DFT results

We ran mBEEF on InCuNiHf (F-43m, No. 216) and found that its mean density of states in a window of roughly ±0.2 eV centred on EF is 0.393 states/eV per atom and its mean magnitude of the group velocity on the Fermi surface is 4.697 10⁵ m/s.
When Co2HfB2 (I4/mmm, No. 139) is calculated with r2SCAN, the mean density of states in a window of roughly ±0.2 eV centred on EF is 0.330 states/eV per atom.
We ran LDA (VWN) on MoWV6 (P4/mmm, No. 123) and found that its mean density of states in a window of roughly ±0.2 eV centred on EF is 1.426 states/eV per atom.
We ran WC on Pt4Si3Ge (Pm, No. 6) (under uniaxial strain of -1% in the [001] direction) and found that its mean density of states in a window of roughly ±0.2 eV centred on EF is 0.237 states/eV per atom.
We ran r2SCAN on SnFe2Ge (P4/mmm, No. 123) and found that its mean density of states in a window of roughly ±0.2 eV centred on EF is 0.354 states/eV per atom, its Voigt–Reuss–Hill shear modulus is 47.83 GPa, its Young's modulus E in the Hill approximation is 131.8 GPa, its single-crystal elastic constant C11 is 242.8 GPa, its single-crystal elastic constant C12 is 184.3 GPa and its single-crystal elastic constant C13 is 113.2 GPa.
We ran mBEEF on Ga2Pd4ZrSc (P-6m2, No. 187) and found that its mean density of states in a window of roughly ±0.2 eV centred on EF is 0.607 states/eV per atom.
We ran HISS on AlYLaZn (F-43m, No. 216) and found that its mean density of states in a window of roughly ±0.2 eV centred on EF is 0.498 states/eV per atom, its mean magnitude of the group velocity on the Fermi surface is 4.717 10⁵ m/s, its Voigt–Reuss–Hill shear modulus is 41.60 GPa, its Young's modulus E in the Hill approximation is 100.8 GPa, its single-crystal elastic constant C11 is 91.05 GPa and its single-crystal elastic constant C12 is 41.71 GPa.
When WHfCrN3 (P3m1, No. 156) (lattice parameters set to CrTiWN3 values) is calculated with r2SCAN, the mean density of states in a window of roughly ±0.2 eV centred on EF is 0.403 states/eV per atom.
We ran MS2 on Pd2AgGa (I4/mmm) and found that its mean density of states in a window of roughly ±0.2 eV centred on EF is 0.248 states/eV per atom and its mean magnitude of the group velocity on the Fermi surface is 10.13 10⁵ m/s.
We ran AM05 on alpha-diplatinum silicide (under uniaxial strain of +2% in the [001] direction) and found that its mean density of states in a window of roughly ±0.2 eV centred on EF is 0.242 states/eV per atom, its mean magnitude of the group velocity on the Fermi surface is 10.95 10⁵ m/s, its E_strain is 3.574 meV/atom and its uniaxial stress σ (positive in tension) is 3.801 GPa.
We ran LDA on SnSi3 (P-6m2, No. 187) (under uniaxial strain of +0.5% in the [0001] direction) and found that its mean density of states in a window of roughly ±0.2 eV centred on EF is 0.113 states/eV per atom.
When In2NAs (P-4m2, No. 115) ((001)-plane biaxial strain: -2.4%) is calculated with AM05, the mean density of states in a window of roughly ±0.2 eV centred on EF is 0.225 states/eV per atom and the mean magnitude of the group velocity on the Fermi surface is 3.154 10⁵ m/s.